| Formula | Symmetry | Functional | Magnetic moment [μB/atom] |
|---|---|---|---|
| AuAl₅Si₄ | Pm | r2SCAN | 0.00 |
| TiVF₆ | Fm3̄m | r2SCAN | 0.00 |